First-principles data

Crystal, Symmetry, System, Functional, Remark, Result
BiSbTe₃, "P2/m, No. 10", "interstitial As atom, atomically ordered alloy", r2SCAN+rVV10 with HSE06 band edges, "an unsure finite-size correction; a lower state may be missing; spin-orbit coupling matters here, and is left out; this method missed its lab check", (3+/-) level relative to the valence band maximum 0.32 eV; (3+/-) level's depth below the conduction band minimum 0.29 eV
copper dialuminide, "I4/mcm, No. 140", "Mn_Cu-C_i pair, theta-phase crystal structure, 96 atomic sites per supercell", RPBE on rescaled r2SCAN geometries, not checked against measurements; the functionals find different magnetic states, E_bind for the most energetically favourable geometry found (positive if bound) 0.336 eV
Sb substituting for Si at the (211) twin boundary in C11b MoSi2, -, "substituting for Si 3.4 Å from the boundary plane, one solute atom per 0.85 nm²", r²SCAN, not checked against measurements, segregation energy relative to a substitutional site in bulk MoSi₂ (negative = favorable segregation) 0.17 eV
2H-aluminium nitride, -, "complex of the N vacancy and Sc at the Al position, charge 0, spin 1/2, about Cs symmetry, nucleus: Al with 4 N at 1.87 to 1.90 Å, 5.35 Å from the atom with the most spin, mean of 2 alike", PBEsol on HSE06 geometries, the isotropic part lacks core polarization, a_iso(²⁷Al) 25.8 MHz; b(²⁷Al) = (A_∥ − A_iso)/2 1.64 MHz
hydroxylated α-Al₂O₃(0001) with a bridging OH density of 15.3 nm⁻², -, "band of the bend of OH bonded to two Al (the 4th highest in wavenumber of 4 such; one mode per cell) at the reacting site before the step Ru(chd)(CO)3 → Ru(chd)(CO)2* + CO (chd = 1,3-cyclohexadiene), lateral cell size 1.4 nm²", PBEsol, "such values missed their lab check in r2SCAN+rVV10; less sure, as it couples to atoms that were held", harmonic wavenumber 737 cm⁻¹
tungsten mononitride, "Pm3̄m, No. 221", "V_W–He complex, 4-fold N-coordinated He, E_f(V_W) included, relative to He(g) and removed W in its elemental phase", r²SCAN, not checked against measurements, solution energy without ZPE correction 5.34 eV; E_sol (with ZPE) 5.45 eV
4H-carborundum, -, "complex of Sc at the Si position and Cl at the C position, 4H, q = -2, C site (4 × Si at 1.88–1.90 Å) + Si site (4 × C at 1.88–1.89 Å)", r²SCAN, -, mean Bader charge on 3 Si atoms at 3.3 Å from the defect centre 2.75 e; mean Bader charge on 2 C atoms at 3.6 Å from the defect centre -2.79 e; mean Bader charge on 2 C atoms at 3.8 Å from the defect centre -2.76 e; Bader charge of one Si atom 4.1 Å from the defect center 2.75 e
reaction Rh(Cp)* + O* → Rh* + cyclo[CH(O)CHCHCHCH]* on Rh(100), -, -, r2SCAN+rVV10//rev-vdW-DF2, the same calculation in rev-vdW-DF2 missed its lab check, barrier height from the separately adsorbed reactants 1.93 eV
"aqueous conversion of [Ag(NO3)2(H2O)2]⁻ (roughly seesaw, singlet, ligand bound by 2 O) to [Ag(NO3)2]⁻ (linear, singlet, ligand bound by 2 O)", -, "balanced by liquid water; ligand, in any protonation state: nitrate", PBE0-D3(BJ)/SMD//B3LYP-D4 with no outer waters, not checked against measurements, standard Gibbs free energy change at 25 °C -15.4 kJ/mol
SiO₂/GaN(11̄00) interface with a nearby nitrogen vacancy, -, "in the GaN, 0.5 Å away from interface 1, site bonded to 3 gallium and 1 silicon atoms", HSE06, one site in one model, "net spin moment of the cell at charge -3 0.00 μ_B; d_min(Si-Ga) across the vacancy, q = -3 2.52 angstrom"
the transition state of the gas-phase ligand exchange HfF4 + BCl3 → HfClF3 + BCl2F, -, "singlet path, step 2 of 2", ωB97X-D3(BJ), -, r_B–F (bond formed during the reaction) 1.43 angstrom; Mayer bond index of the B-F bond that the reaction creates 0.84
(100)-oriented β-ZrF₄ surface, -, "ligand transfer F* + B(CH3)3 → CH3* + BF(CH3)2, which hands CH3 to a top Zr atom (originally bonded to 6 F), lateral cell area of 1.54 nm²", r2SCAN+rVV10, not checked against measurements, "adsorption energy before reaction (negative if bound) -0.34 eV; overall reaction energy, separated reactants to separated products 0.77 eV; E(adsorbed products) − E(separated reactants) -0.12 eV; E_des of the gaseous product 0.88 eV"
pristine Ru(0001), -, "band of the S-C stretch of CH2 bonded to C and S (one mode per cell) at the reacting site after the step EtSH → SEt* + H* (EtSH dissociates at a bond to H), lateral cell size 1.0 nm²", rev-vdW-DF2, such values missed their lab check in r2SCAN+rVV10; the product may have lower forms, harmonic wavenumber 597 cm⁻¹
amorphous-phase GeSe, -, "reaction Ge-Se + H2 → Ge-H + H-Se of one molecule with one Ge-Se bond, at one 2.4 Å bond picked as typical, with the attacked Ge bonded to 2 Se and 2 Ge, and the leaving Se to 2 Ge at an angle of 96° to the bond, at the transition state", r2SCAN+rVV10, a learned potential made the glass, Bader effective charge of the Ge being attacked 0.55 e; AIM charge on the departing selenium atom -0.48 e; Bader charge of the molecule's attacking hydrogen -0.28 e; QTAIM charge of the transferred H atom 0.15 e
normal Al-O bond near the interface of a-Al₂O₃ on beta-Ga₂O₃(2̄01), -, "1.1 Å into the amorphous Al2O3 from interface 2, total charge 0, reaction: Al-O + H2 → Al-H + H-O", HSE06, one path at one site in one model; not checked against measurements, activation energy of the forward reaction 1.13 eV; energy of the transition state relative to the final state 0.08 eV; energy of the final state relative to the initial state 1.06 eV
"initially bare Ge(100), with buckled dimers (p(2×2)), after adsorbing 3.1 I per nm²", -, "removal of one surface atom as GeI(g), 1.28 nm² cell", HSE06//r2SCAN+rVV10, not checked against measurements; an upper bound, "E_removal (easiest site found, any ligands from the surface) 4.13 eV"